Computed values

| Crystal | Symmetry | Case | Functional | Remark | Result |
|---|---|---|---|---|---|
| ZrTa3C4 | P21/m | - | PBE | - | a 7.841 Å; lattice constant b 3.199 Å; unit-cell edge length c 7.850 Å |
| In2GaAlAs2P2 | P1 | substitutional Zn impurity at the In site (Zn_{In}) (site 1 of 4), 1 in 8 | PBEsol | - | substitution energy 0.30 eV |
| CrMoCN | P3m1 | (11-20) facet, 5.6 Å film | LDA | doubtful: it includes the strain energy of another functional's geometry | specific surface energy 2.82 J/m² |
| BaScO2I | Cmcm | (100) facet, 6.0 Å film | PBEsol | - | specific surface energy 0.87 J/m² |